First-principles data

At the r2SCAN+rVV10 shifted to the HSE06 gap level, Ca(ClO4)2·4H2O (No. 2) shows a refractive index at 47° from [001] at a wavelength of 589 nm of 1.55, a principal refractive index at 589 nm (32° from a) of 1.56 and a refractive index n at 42° from [010] (λ = 589 nm) of 1.57. At the r2SCAN+rVV10 shifted to the HSE06 gap level, TlTmSe2 (No. 166) shows a n(E ⊥ c) at 589 nm of 2.96 and a refractive index along the c axis at 589 nm of 3.12. At the r2SCAN shifted to the HSE06 gap level, AgCu2PS4 (No. 31) shows an index of refraction along a at a wavelength of 589 nm of 2.84, a refractive index along the b axis at 589 nm of 2.88 and a refractive index along the c axis at 589 nm of 2.90. At the r2SCAN+U shifted to the HSE06 gap level, RbTl2UCl6 (R3) shows a n(E ⊥ c) at 589 nm of 1.82 and a refractive index along the c axis at 589 nm of 1.81. According to r2SCAN+U+rVV10 shifted to the HSE06 gap, TlCd2MnBr8 (No. 2) has a refractive index at 48° from [001] at a wavelength of 589 nm of 1.28, a refractive index n at 35° from [010] (λ = 589 nm) of 1.64 and a refractive index at 44° from [001] at a wavelength of 589 nm of 1.97. According to r2SCAN shifted to the HSE06 gap, BaYF5 (No. 15) has a refractive index along the c axis at 589 nm of 1.40, a refractive index along the b axis at 589 nm of 1.41 and a RI (589 nm, ⊥ bc plane) of 1.42. At the r2SCAN shifted to the HSE06 gap level, PbY6O12 (P-1) shows a refractive index at 35° from [001] at a wavelength of 589 nm of 2.33, a refractive index n at 41° from [010] (λ = 589 nm) of 2.45 and a principal refractive index at 589 nm (33° from a) of 4.14. According to r2SCAN+rVV10 shifted to the HSE06 gap, RbPa2Br8 (No. 2) has a principal refractive index at 589 nm (21° from a) of 1.52, a refractive index n at 44° from [010] (λ = 589 nm) of 1.84 and a refractive index at 27° from [001] at a wavelength of 589 nm of 2.04. At the r2SCAN shifted to the HSE06 gap level, ZnInON (No. 26) shows an index of refraction along a at a wavelength of 589 nm of 2.44, a refractive index along the b axis at 589 nm of 2.42 and a refractive index along the c axis at 589 nm of 2.44. According to r2SCAN+U shifted to the HSE06 gap, Ac3WO7 (No. 63) has an index of refraction along a at a wavelength of 589 nm of 2.21, a refractive index along the b axis at 589 nm of 2.23 and a refractive index along the c axis at 589 nm of 2.19. Experimentally, LaSc3(BO3)4 (phase not stated) has a refractive index of 1.8272 (single crystal, at 1000 nm, along y). According to r2SCAN shifted to the HSE06 gap, huntite-type LaSc3(BO3)4 has a n(E ⊥ c) at 589 nm of 1.83 and a refractive index along the c axis at 589 nm of 1.77. According to r2SCAN shifted to the HSE06 gap + SOC, K2Bi2SeS3 (No. 1) has a refractive index n at 18° from [010] (λ = 589 nm) of 2.71, a principal refractive index at 589 nm (41° from a) of 3.31 and a refractive index at 15° from [001] at a wavelength of 589 nm of 3.66. At the r2SCAN shifted to the HSE06 gap level, Ra3CdGe2O8 (No. 164) shows a n(E ⊥ c) at 589 nm of 1.88 and a refractive index along the c axis at 589 nm of 1.93. According to r2SCAN+rVV10 shifted to the HSE06 gap, Cd(NH3)2S (No. 15) has a RI (589 nm, ⊥ bc plane) of 1.93, a refractive index along the c axis at 589 nm of 2.07 and a refractive index along the b axis at 589 nm of 2.08. At the r2SCAN+U shifted to the HSE06 gap level, Ba3Sr5MnTi7O24 (Cm) shows a refractive index at 33° from [001] at a wavelength of 589 nm of 2.33, a refractive index along the b axis at 589 nm of 2.34 and a principal refractive index at 589 nm (33° from a) of 2.34. At the r2SCAN+rVV10 shifted to the HSE06 gap level, C5H11IN2OS (No. 2) shows a refractive index at 34° from [001] at a wavelength of 589 nm of 1.65, a refractive index n at 49° from [010] (λ = 589 nm) of 1.87 and a principal refractive index at 589 nm (32° from a) of 1.90. At the r2SCAN shifted to the HSE06 gap level, Eu2YTaO6 (No. 14) shows a RI (589 nm, ⊥ bc plane) of 2.63, a refractive index along the c axis at 589 nm of 2.79 and a refractive index along the b axis at 589 nm of 2.85. According to r2SCAN shifted to the HSE06 gap, Na2TiPoO6 (No. 146) has a n(E ⊥ c) at 589 nm of 2.31 and a refractive index along the c axis at 589 nm of 1.97. According to r2SCAN+rVV10 shifted to the HSE06 gap, Pb(BF4)Br (C2/m) has a refractive index along the b axis at 589 nm of 1.61, a refractive index at 24° from [001] at a wavelength of 589 nm of 1.80 and a principal refractive index at 589 nm (42° from a) of 1.85. At the r2SCAN shifted to the HSE06 gap level, K2PtO2 (Cmc21) shows an index of refraction along a at a wavelength of 589 nm of 2.16, a refractive index along the b axis at 589 nm of 1.97 and a refractive index along the c axis at 589 nm of 1.95. According to r2SCAN shifted to the HSE06 gap, Na3RuH7 (No. 136) has a n(E ⊥ c) at 589 nm of 1.84 and a refractive index along the c axis at 589 nm of 1.85. According to r2SCAN+rVV10 shifted to the HSE06 gap, C11H8AuCl2N (No. 9) has a refractive index at 24° from [001] at a wavelength of 589 nm of 1.65, a principal refractive index at 589 nm (20° from a) of 2.26 and a refractive index along the b axis at 589 nm of 2.29. According to r2SCAN shifted to the HSE06 gap, BaCe(PO4)2 (No. 15) has a n(589 nm) nearly ⊥ bc of 1.91, a refractive index at 3° from [001] at a wavelength of 589 nm of 2.02 and a refractive index along the b axis at 589 nm of 2.06. At the r2SCAN shifted to the HSE06 gap level, CuAsO2 (No. 5) shows a refractive index along the b axis at 589 nm of 2.05, a refractive index along the c axis at 589 nm of 2.19 and a RI (589 nm, ⊥ bc plane) of 2.31. According to r2SCAN+rVV10 shifted to the HSE06 gap, Tl3YU2Se6 (No. 12) has a refractive index n at 16° from [010] (λ = 589 nm) of 2.45, a principal refractive index at 589 nm (18° from a) of 2.85 and a 589 nm index of refraction with vibration direction nearly normal to (001) of 3.10. According to r2SCAN+U+rVV10 shifted to the HSE06 gap, NH4Ti(C2O4)2·2H2O (P6422) has a n(E ⊥ c) at 589 nm of 1.68 and a refractive index along the c axis at 589 nm of 1.67. At the r2SCAN+U shifted to the HSE06 gap level, Sr2ScWO6 (No. 148) shows a n(E ⊥ c) at 589 nm of 1.93 and a refractive index along the c axis at 589 nm of 1.95. At the r2SCAN+rVV10 shifted to the HSE06 gap level, Th(C2O4)2·4H2O (No. 15) shows a refractive index along the b axis at 589 nm of 1.60, a principal refractive index at 589 nm (16° from a) of 1.63 and a refractive index at 43° from [001] at a wavelength of 589 nm of 1.70. According to r2SCAN shifted to the HSE06 gap, BaSrSiO4 (No. 11) has a refractive index along the b axis at 589 nm of 1.73, a principal refractive index at 589 nm (37° from a) of 1.74 and a refractive index at 17° from [001] at a wavelength of 589 nm of 1.76. At the r2SCAN+U+rVV10 shifted to the HSE06 gap level, CaMnSn2Br8 (No. 10) shows a refractive index along the b axis at 589 nm of 2.25, a principal refractive index at 589 nm (35° from a) of 2.26 and a refractive index at 35° from [001] at a wavelength of 589 nm of 2.28. According to r2SCAN shifted to the HSE06 gap, K3Np2O5F2 (No. 139) has a n(E ⊥ c) at 589 nm of 2.10 and a refractive index along the c axis at 589 nm of 1.82. According to r2SCAN shifted to the HSE06 gap, Y3InS6 (Pnnm) has an index of refraction along a at a wavelength of 589 nm of 2.82, a refractive index along the b axis at 589 nm of 2.95 and a refractive index along the c axis at 589 nm of 2.84.